Q: What does r2SCAN give for BaSrAmHfO6 [P-1]?
A: The quadrupole coupling size (Sr) is 51.8 MHz and the highest NQR line (Sr) is 8.55 MHz.

Task: estimate the r2SCAN+rVV10 result for Bi<sub>3</sub>Ca<sub>4</sub>Ba<sub>2</sub>F<sub>2</sub> [I4/mmm].
Answer: log moment slope with log volume 0.88 and hydrostatic bulk modulus 39.6 GPa

Q: What does r2SCAN give for VPd5Pt2 [Pbam]?
A: The states at the Fermi level per eV per atom of its element (V 3d) is 1.43, the states at the Fermi level per eV per atom of its element (Pd 4d) is 0.77 and the states at the Fermi level per eV per atom of its element (Pt 5d) is 0.89.

Task: estimate the r2SCAN result for HfBa<sub>2</sub>O<sub>2</sub>S<sub>2</sub> [I4/mmm].
Answer: gap slope with pressure -21.7 meV/GPa, theoretical gap slope with log volume 1.64 eV, theoretical least direct gap slope with log volume 1.65 eV and hydrostatic bulk modulus 75.5 GPa

Task: estimate the r2SCAN+rVV10 result for Zn3PBr2F [Pm].
Answer: formation energy -1.04 eV/atom

Q: What does r2SCAN give for Sr2Ca3Si7 [P-62m]?
A: The interband ε2 (0.5 eV) is 18, the interband ε2 (0.75 eV) is 24, the interband ε2 (1 eV) is 14, the interband ε2 (1.25 eV) is 10, the interband ε2 (1.5 eV) is 9.6 and the interband ε2 (2 eV) is 9.0.

Task: estimate the r2SCAN result for AlTiSi [Cmcm].
Answer: absorption of a small sphere in water (400 to 700 nm) 12 μm²/μm³ and absorption of a small sphere in water (700 to 1350 nm) 4.9 μm²/μm³

Q: What does r2SCAN+rVV10 give for germanium(II) iodide [R-3m]?
A: The mean Bader basin volume (Ge) is 19.2 Å³ and the mean Bader basin volume (I) is 43.9 Å³.

Task: estimate the r2SCAN result for ZnRu<sub>2</sub>U [P4/mmm].
Answer: states at the Fermi level per eV per atom of its element (U 6d) 0.12, states at the Fermi level per eV per atom of its element (U 5f) 1.38, states at the Fermi level per eV per atom of its element (Ru 4d) 0.16 and states at the Fermi level per eV per atom of its element (Zn 3d) 0.009

Task: estimate the r2SCAN shifted to the HSE06 gap result for Dy2CuGe4O12 [P-1].
Answer: refractive index at 589 nm (at 34° from b) 1.71, refractive index at 589 nm (at 22° from c) 1.78 and refractive index at 589 nm (at 51° from a) 1.78

Q: What does r2SCAN+rVV10 give for Sr<sub>3</sub>TeSe<sub>2</sub> [Immm]?
A: The nearest neighbours (Sr–Se) is 3.11 Å and the nearest neighbours (Sr–Te) is 3.20 Å.

Q: What does r2SCAN give for AlFeV<sub>2</sub> [I4/mmm]?
A: The volume is 13.2 Å³/atom.

Q: What does r2SCAN+rVV10 give for HgC<sub>2</sub>NH<sub>8</sub>Br<sub>3</sub> [P2<sub>1</sub>/m]?
A: The theoretical least direct gap is 3.08 eV and the theoretical band gap with spin-orbit coupling is 2.98 eV.

Q: What does r2SCAN give for Al<sub>2</sub>InAuBa [I4mm]?
A: The electrons per atom (filled shells, In 5p) is 2.5, the band centre from the Fermi level (filled shells, In 5p) is -2.39 eV, the electrons per atom (filled shells, Al 3p) is 2.3 and the band centre from the Fermi level (filled shells, Al 3p) is -3.01 eV.

Task: estimate the r2SCAN+rVV10 shifted to the HSE06 gap result for C<sub>10</sub>H<sub>18</sub>CaCl<sub>2</sub>N<sub>2</sub>O<sub>4</sub> [P2<sub>1</sub>/c].
Answer: onset of direct absorption at 1 per μm 6.76 eV, theoretical onset above band gap 0.09 eV, onset of direct absorption at 10 per μm 7.11 eV, direct absorption at 589 nm 0.00 per μm and efficiency of an ideal solar cell 0.5 μm thick by direct absorption 0.0 %

Task: estimate the r2SCAN+rVV10 result for RhTe<sub>2</sub>Br [C2/m].
Answer: hole density of states mass 0.48 m_e, effective density of valence states at 300 K 8.2e+18 per cm³ and distance to the next valence band 0.62 eV

Task: estimate the r2SCAN result for Pt2NiAl [I4/mmm].
Answer: elastic constant (C11) 316 GPa, elastic constant (C12) 173 GPa, elastic constant (C13) 183 GPa, elastic constant (C33) 280 GPa, elastic constant (C44) 109 GPa and elastic constant (C66) 116 GPa

Task: estimate the r2SCAN result for Cu<sub>6</sub>IO<sub>8</sub>Br [Fm-3m].
Answer: mean Bader basin volume (Cu) 10.7 Å³, mean Bader basin volume (I) 13.6 Å³, mean Bader basin volume (Br) 31.8 Å³ and mean Bader basin volume (O) 11.0 Å³

As measured, TaTi3 (phase not stated) has a band gap of 0 eV (a metal, no gap).
Task: estimate the r2SCAN result for TaTi<sub>3</sub> [Imm2].
Answer: theoretical band gap with spin-orbit coupling 0.00 eV

Q: What does r2SCAN+rVV10 give for ScRb<sub>3</sub>Sb<sub>2</sub>Te<sub>6</sub> [C2/m]?
A: The elastic constant (C44) is 21.8 GPa, the elastic constant (C55) is 21.8 GPa, the elastic constant (C66) is 22.3 GPa, the elastic constant (C15) is -11.0 GPa, the elastic constant (C25) is 11.0 GPa and the elastic constant (C35) is 0.1 GPa.

Q: What does r2SCAN+U give for NiCO<sub>4</sub> [P2<sub>1</sub>]?
A: The elastic constant (C11) is 149 GPa, the elastic constant (C12) is 40.8 GPa, the elastic constant (C13) is 53.1 GPa, the elastic constant (C22) is 96.4 GPa, the elastic constant (C23) is 47.8 GPa and the elastic constant (C33) is 196 GPa.

Task: estimate the HSE06 result for lithium tetrachloroaurate(III) [C2/c].
Answer: theoretical least direct gap 2.70 eV, theoretical band gap with spin-orbit coupling 2.62 eV and theoretical least direct gap with spin-orbit coupling 2.69 eV

Q: What does r2SCAN+rVV10 give for RbCd2InCl6 [C2/c]?
A: The electrons per atom (filled shells, In 5p) is 0.9, the electrons per atom (filled shells, Cl 3p) is 5.6 and the band centre from the valence band top (filled shells, Cl 3p) is -2.63 eV.

Q: What does r2SCAN give for Y<sub>2</sub>CeN<sub>3</sub> [P-3m1]?
A: The states at the Fermi level is 0.33 per eV per atom.